First-principles data

O impurity in a Σ3 [1-10](112) symmetric tilt boundary of FCC Cu, 1.6 solute atoms per nm² by r²SCAN (remark: this method missed its lab check) => energy change on moving the solute from its most stable bulk Cu site to the most stable segregation site (negative if bound) -0.76 eV